{"compound": "B3NP2", "space_group": "Imm2", "system": "(100) surface, t_film = 9.0 Å", "method": "hybrid DFT (HSE06)", "calculated band gap [eV]": 1.99}
{"compound": "Hf3TiO8", "space_group": "Immm", "method": "PBEsol0", "calculated band gap [eV]": 5.00}
{"compound": "TiSnS4", "space_group": "Imma", "system": "(110) surface, t_film = 10.2 Å", "method": "hybrid DFT (HSE06)", "calculated band gap [eV]": 1.68}
{"compound": "Ge2NBr", "space_group": "Pmn21", "system": "sheet, 2 layers", "method": "DFT (LDA)", "calculated band gap [eV]": 0.73}
{"compound": "WMoS3Se", "space_group": "Cm", "system": "nanosheet, 2L", "method": "PBE+D3(BJ)", "calculated band gap [eV]": 1.06}
{"compound": "LiGaCl4", "space_group": "C2/m", "system": "sheet, 3 layers", "method": "PBE+D3(BJ)", "calculated band gap [eV]": 3.28}
{"compound": "Cd5STe4", "space_group": "R3m", "method": "DFT (r2SCAN)", "calculated band gap [eV]": 0.68}
{"compound": "W2HfMoSe8", "space_group": "P1", "method": "r2SCAN+D3(BJ)", "calculated band gap [eV]": 0.00}
{"compound": "AuBi2", "space_group": "Fm-3m", "system": "(111) surface, 4.1 Å film", "method": "r2SCAN+D4", "calculated band gap [eV]": 0.00}
{"compound": "CoAg", "space_group": "P-6m2", "system": "(11-20) surface, t_film = 9.3 Å", "method": "WC", "calculated band gap [eV]": 0.00}
{"compound": "Nb5V2", "space_group": "C2/m", "system": "(100) surface, 4.6 Å film", "method": "DFT (PBEsol)", "calculated band gap [eV]": 0.00}
{"compound": "cubic SbNa3", "method": "AM05", "calculated band gap [eV]": 0.49, "experiment": "SbNa3 (hexagonal, P63/mmc): band gap = 1.1 eV (n-type photocathode)"}